Simulation summary

Task: estimate the GGA-PBEsol result for diffusion of V_Ir along the Σ3 (112) symmetric tilt grain boundary with a [1-10] tilt axis in CsCl-type IrAl (remark: not checked against measurements).
Answer: segregation energy from the same defect in bulk IrAl (negative if bound) 0.22 eV